Crystal; System; Functional; Bond length averaged over the stretching bonds [Å]
α-cristobalite SiO2(101) surface with 4.9 single silanol groups per nm²; "band of the Si-O stretch of OH bonded to Hf and Si (mixed with the torsion of OH bonded to Si; 2 modes per cell) at the reacting site before the step Hf-O-H* + SiH(NMe2)3 → Hf-O-SiH(NMe2)2* + HNMe2 (earlier: HfCl4 binds at O-H and loses Cl as HCl, then H2O replaces the grafted group's Cl with OH, releasing HCl (three times)), 1.6 nm² cell"; rev-vdW-DF2; 1.682